Computed values

r²SCAN+rVV10 run on MgF2 in No. 87 finished: ΔEf = -3.79 eV per atom [observed: MgF2 (P42/mnm): formation enthalpy -1124.2 kJ/mol (298 K)]
r2SCAN run on SnPd2Po in No. 187 finished: ΔEf = -0.38 eV per atom
r2SCAN run on PbRb2F4 in No. 62 finished: atomic volume = 21.1 Å³/atom
r²SCAN+rVV10 run on CuSr2NTe in No. 123 finished: ΔEf = -1.05 eV per atom
strained cells' stresses (r²SCAN+rVV10) run on MgCa2Te2I2 in No. 166, temperature: 300, carriers: holes, doping: 19 finished: longitudinal elastic stiffness given to AMSET = 43 GPa
PBEsol run on Al3CdPd4 in No. 229, wavelength: 633, thickness: 10 finished: lowest principal plasma energy = 7.41 eV, optical reflectivity at a wavelength of 633 nm = 73 %, −ε′/ε″ (633 nm) = 1.99, color coordinate L* = 73, redness (a*) = 21, b* component in CIE L*a*b* color space = 24
r²SCAN+rVV10 run on alpha-AuSe in C2/m finished: mean absorption cross section per unit volume of a small sphere in water at wavelengths from 700 to 1350 nm = 1.9 μm² per μm³, mean absorption cross section per unit volume of a small sphere in water at wavelengths from 400 to 700 nm = 11.6 μm² per μm³
r2SCAN run on HgGa2Te4 in Cmc21 finished: ΔEf = -0.36 eV per atom